* NbTa2Ru3 (space group Cmmm): HSE06 hybrid DFT (remark: doubtful: the cell and its end members may not have kept one structure) enthalpy of mixing ΔH_mix from the Cmmm end members NbTa5 and NbRu5 -321.4 meV/atom